DFT results

Task: estimate the ωB97X-D3(BJ) result for the gas-phase proton-transfer reaction BCl(OH)2 + H2O → B(OH)3 + HCl.
Answer: B-O distance (new bond in the first product) 1.37 Å, B-O Mayer bond order (new bond in the first product) 1.41, Hirshfeld charge on the B in the first product 0.31 e, H-Cl distance (new bond in the second product) 1.28 Å and H-Cl Mayer bond order (new bond in the second product) 0.99